Calculated properties

## amorphous In-Ga-Zn-O (In:Ga:Zn = 2:3:1), O atom (bonded to 1 In, 1 Ga and 1 Zn; 3.37 Å from the defect) at interstitial H (charge -1; as H on metal; nearest metals In at 1.8 Å, In at 2.1 Å, Ga at 2.9 Å, In at 3.0 Å and Ga at 3.4 Å)
LAK on r2SCAN geometries results
remark: such values missed their lab check; a learned potential made the glass; usually not the lowest form at this charge
¹⁷O quadrupolar coupling constant C_Q: 5.02 MHz

## amorphous In-Ga-Zn-O (In:Ga:Zn = 2:1:1), O atom (bonded to 1 In, 1 Ga and 1 Zn; 2.88 Å from the defect) at an O vacancy (charge 0; the missing O was bonded to 2 In and 1 Ga; nearest metals Ga at 1.6 Å, In at 1.7 Å, In at 2.2 Å, Zn at 3.8 Å and In at 3.9 Å)
r2SCAN meta-GGA results
remark: such values missed their lab check; a learned potential made the glass
¹⁷O quadrupolar coupling constant C_Q: 4.46 MHz
η (EFG): 0.58

## amorphous In-Ga-Zn-O (In:Ga:Zn = 1:3:6), O atom (bonded to 1 In, 1 Ga and 2 Zn; 3.81 Å from the defect) at interstitial H (charge -1; as a hydroxyl; nearest metals Zn at 2.5 Å, Ga at 2.5 Å, In at 2.6 Å, Zn at 2.6 Å and Zn at 2.9 Å)
HSE06 on r2SCAN geometries results
remark: such values missed their lab check; a learned potential made the glass; metals trap two of the electrons, and in HSE06 such forms are almost never as stable as charge +1; includes a lasting rearrangement of the glass
¹⁷O quadrupolar coupling constant C_Q: 3.26 MHz

## In-Zn-O in the amorphous phase (In:Zn at. ratio 2:1), O atom (bonded to 2 In and 2 Zn at 1.98 to 2.19 Å), sample 2, generated by quenching, no defect introduced
LAK on r2SCAN geometries results
remark: such values missed their lab check; a learned potential made the glass
¹⁷O quadrupolar coupling constant C_Q: 2.00 MHz

## amorphous In-Ga-Zn oxide (In:Ga:Zn = 1:2:1), O atom (bonded to 3 Ga; 3.28 Å from the defect) at interstitial H (charge -1; as H on metal; nearest metals Zn at 1.8 Å, In at 1.9 Å, Zn at 2.8 Å, Ga at 3.0 Å and Zn at 3.2 Å)
r2SCAN meta-GGA results
remark: such values missed their lab check; a learned potential made the glass; usually not the lowest form at this charge; includes a lasting rearrangement of the glass
¹⁷O quadrupolar coupling constant C_Q: 5.25 MHz
η (EFG): 0.25

## In-Zn-O in the amorphous phase (In:Zn at. ratio 1:1), O atom (bonded to 2 In and 2 Zn at 1.97 to 2.19 Å), sample 1, generated by quenching, no defect introduced
r2SCAN with semicore states results
remark: such values missed their lab check; a learned potential made the glass
¹⁷O quadrupolar coupling constant C_Q: -1.14 MHz

## amorphous InGaZnO4 with a low mass density of 5.24 g cm⁻³, O atom (bonded to 1 In, 1 Ga and 1 Zn at 1.81 to 2.04 Å), sample 5, generated by quenching, no defect introduced
r2SCAN meta-GGA results
remark: such values missed their lab check; a learned potential made the glass
¹⁷O quadrupolar coupling constant C_Q: 5.43 MHz
η (EFG): 0.71

## amorphous In-Ga-Zn-O (In:Ga:Zn = 1:1:2), O atom (bonded to 1 In, 1 Ga and 1 Zn at 1.81 to 2.13 Å), sample 2, generated by quenching, no defect introduced
LAK on r2SCAN geometries results
remark: such values missed their lab check; a learned potential made the glass
¹⁷O quadrupolar coupling constant C_Q: 3.86 MHz

## In-Zn-O in the amorphous phase (In:Zn at. ratio 1:5), O atom (bonded to 2 In and 2 Zn; 2.96 Å from the defect) at interstitial H (charge +1; as a hydroxyl; nearest metals Zn at 2.4 Å, In at 2.8 Å, Zn at 2.8 Å, Zn at 2.8 Å and In at 2.9 Å)
LAK on r2SCAN geometries results
remark: such values missed their lab check; a learned potential made the glass; includes a lasting rearrangement of the glass
¹⁷O quadrupolar coupling constant C_Q: 1.17 MHz

## amorphous In-Ga-Zn-O (In:Ga:Zn = 5:1:6), O atom (bonded to 1 In and 3 Zn; 3.02 Å from the defect) at an O vacancy (charge 0; the missing O was bonded to 1 In, 1 Ga and 2 Zn; nearest metals Ga at 1.5 Å, In at 2.0 Å, Zn at 2.1 Å, Zn at 2.8 Å and Zn at 2.9 Å)
LAK on r2SCAN geometries results
remark: such values missed their lab check; a learned potential made the glass
¹⁷O quadrupolar coupling constant C_Q: 1.47 MHz

## amorphous In2O3 (a-In2O3), O atom (bonded to 4 In at 2.17 to 2.38 Å), sample 3, generated by quenching, no defect introduced
HSE06 on r2SCAN geometries results
remark: such values missed their lab check; a learned potential made the glass
¹⁷O quadrupolar coupling constant C_Q: 2.39 MHz

## amorphous In-Ga-Zn-O (In:Ga:Zn = 1:3:2), O atom (bonded to 2 Ga and 1 Zn; 2.63 Å from the defect) at an O vacancy (charge +2; the missing O was bonded to 2 In, 1 Ga and 1 Zn; nearest metals In at 2.1 Å, Ga at 2.2 Å, Zn at 2.5 Å, Zn at 3.6 Å and In at 3.6 Å)
r2SCAN meta-GGA results
remark: such values missed their lab check; a learned potential made the glass
¹⁷O quadrupolar coupling constant C_Q: -3.05 MHz
η (EFG): 0.60

## amorphous In-Ga-Zn-O (In:Ga:Zn = 3:1:1), O atom (bonded to 2 In and 1 Ga; 3.00 Å from the defect) at an O vacancy holding one H (charge -1; as H on metal; the missing O was bonded to 3 In; nearest metals In at 1.8 Å, In at 1.9 Å, In at 2.1 Å, Ga at 3.5 Å and In at 3.7 Å)
r2SCAN meta-GGA results
remark: such values missed their lab check; a learned potential made the glass; it may ionize in a larger cell; metals trap two of the electrons, and in HSE06 such forms are almost never as stable as charge +1
¹⁷O quadrupolar coupling constant C_Q: 5.30 MHz
η (EFG): 0.61

## amorphous Ga2O3 (a-Ga2O3), O atom (bonded to 3 Ga; 3.80 Å from the defect) at interstitial H (charge -1; as a hydroxyl; nearest metals Ga at 2.4 Å, Ga at 2.4 Å, Ga at 2.5 Å, Ga at 2.8 Å and Ga at 3.2 Å)
r2SCAN meta-GGA results
remark: such values missed their lab check; a learned potential made the glass; metals trap two of the electrons, and in HSE06 such forms are almost never as stable as charge +1; includes a lasting rearrangement of the glass
¹⁷O quadrupolar coupling constant C_Q: 5.33 MHz
η (EFG): 0.02

## amorphous In-Ga-Zn-O (In:Ga:Zn = 1:4:1), O atom (bonded to 1 In, 1 Ga and 1 Zn; 2.84 Å from the defect) at an O vacancy holding one H (charge +1; as H on metal; the missing O was bonded to 1 In and 2 Ga; nearest metals Zn at 2.0 Å, In at 2.3 Å, Ga at 2.7 Å, Ga at 3.1 Å and Ga at 3.4 Å)
r2SCAN meta-GGA results
remark: such values missed their lab check; a learned potential made the glass; includes a lasting rearrangement of the glass; the sign means little, as η is near 1
¹⁷O quadrupolar coupling constant C_Q: 4.66 MHz
η (EFG): 0.98

## amorphous In-Ga-Zn oxide (In:Ga:Zn = 2:1:2), O atom (bonded to 2 In and 2 Zn; 3.51 Å from the defect) at an O vacancy holding one H (charge +1; as H on metal; the missing O was bonded to 2 In and 2 Zn; nearest metals Zn at 1.8 Å, Zn at 1.9 Å, In at 2.2 Å, In at 2.6 Å and Ga at 3.4 Å)
LAK on r2SCAN geometries results
remark: such values missed their lab check; a learned potential made the glass
¹⁷O quadrupolar coupling constant C_Q: -1.03 MHz